First-principles data

We ran PET-MAD-S 1.6 (machine-learned potential) on Rb2Cu2HfS4 (space group C222) (-1.5% uniaxial deformation along [001]) and found that its lowest optical-branch frequency at the BZ center (negative for an imaginary mode) is 49.98 cm^-1.
We ran r²SCAN+SOC on Hf2Ge (space group I4/mcm) (+3% uniaxial deformation along [100]) and found that its strain energy per atom is 11.87 meV atom⁻¹ and its stress along the uniaxial loading direction (positive for tension) is 6.536 GPa.
We ran HSE on AgCu2Al4 (space group I4/mmm) (fixed RhCu2Al4 cell) and found that its theoretical energy band gap is 0.00 eV.
When La4Lu (space group R-3m) (at p = 2 GPa) is calculated with r²SCAN, the length of lattice vector a is 3.609 Å, the unit-cell edge length c is 43.98 Å, the theoretical density is 7.338 g cm⁻³, the average nearest-neighbor distance is 3.545 Å and the ⟨d⟩ from the Lu site to its 12 NNs is 3.556 Å.
When Ti2RuAl (space group Immm) is calculated with r²SCAN, the electronic density of states near the Fermi level (within about 0.2 eV) is 0.835 states/eV per atom, the mean carrier speed at the Fermi energy is 2.975 10⁵ m/s, the direction-averaged Drude plasma frequency is 4.176 eV and the orientationally averaged ρλ figure of merit is 11.38 10⁻¹⁶ Ω m².
We ran r²SCAN on In4Bi3SbS12 (space group Pm) and found that its V/N is 24.5 Å³ per atom.
We ran HSE on ordered MgSi1.5Ge0.5O5 (space group P-1) and found that its theoretical smallest direct gap is 6.631 eV.
We ran GGA-PBEsol on YSc2GaN4 (space group Cmmm) ((001) plane strained biaxially by -2.4%) and found that its V/N is 11.2 Å³ per atom.
When lutetia (space group Pnma) is calculated with B3LYP+SOC, the theoretical smallest direct gap is 4.783 eV. Measurements on Lu2O3 (cubic, Ia-3) find a band gap of 5.8 eV.
When K2HfWO6 (space group Fm-3m) is calculated with GGA-PBEsol, the modulus of rigidity (Hill average) is 115.2 GPa, the VRH-averaged elastic modulus E is 286.1 GPa, the VRH Poisson's ratio is 0.241, the polycrystalline longitudinal sound velocity is 6.987 km s⁻¹ and the polycrystalline transverse sound velocity is 4.079 km s⁻¹.
We ran GGA-PBEsol on Ca2Co4B4ON (space group Cmmm) (+1.2% uniaxial deformation along [100]) (remark: without LO-TO splitting) and found that its highest phonon wavenumber at q = 0 (without LO–TO splitting) is 1205 cm^-1.
When AuBiS2 (space group R-3m) ((0001) plane strained biaxially by -0.75%) is calculated with GW (G₀W₀@HSE06), the theoretical energy band gap is 1.47 eV.
When Al2TaAsO8 (space group Cmmm) is calculated with SevenNet-l3i5 (machine-learned potential), the V/N is 10.0 Å³ per atom.
When KRbCdFCl3 (space group Imm2) is calculated with r²SCAN, the E_form is -2.12 eV per atom.
When Na2InAsIBr5 (space group P1) is calculated with HSE, the theoretical smallest direct gap is 1.871 eV.
When Cd6ZnS2Se5 (space group R3m) is calculated with PET-OMAD-S (machine-learned potential), the E_form is -0.59 eV per atom.
We ran r²SCAN+rVV10 on Ba2Pt2SnSbGe4 (space group Amm2) and found that its V/N is 23.3 Å³ per atom.
When thortveitite (scandium disilicate) (space group C2/m) (at p = 6 GPa) is calculated with HSE, the theoretical energy band gap is 6.53 eV.
When In3As2 (space group R-3m) is calculated with PET-OMat-S (machine-learned potential), the bulk modulus B is 43 GPa.
We ran GGA-PBEsol on Mo4CuGa (space group I422) and found that its c33 is 359.0 GPa, its c44 is 95.23 GPa, its direction-averaged Drude plasma frequency is 2.560 eV, its ab-plane unscreened plasma frequency is 2.380 eV, its c-axis unscreened plasma energy is 2.886 eV and its orientationally averaged ρλ figure of merit is 23.71 10⁻¹⁶ Ω m².
When SrMg2H6 (space group P4/mmm) is calculated with vdW-DF-C09, the lowest optical-branch frequency at the BZ center (negative for an imaginary mode) is 163.4 cm^-1.
When stannane (space group C2/c) (at p = 2 GPa) is calculated with r²SCAN+D3(BJ), the lowest optical-branch frequency at the BZ center (negative for an imaginary mode) is 45.13 cm^-1.
When Hf2SnS6 (space group P-3m1) is calculated with r²SCAN+D3(BJ)+SOC, the V/N is 22.5 Å³ per atom.
When NaLiAgBi (space group F-43m) (on the lattice of NaLiAgSb) is calculated with PET-MAD-S 1.6 (machine-learned potential) (remark: without LO-TO splitting), the highest phonon wavenumber at q = 0 (without LO–TO splitting) is 259 cm^-1.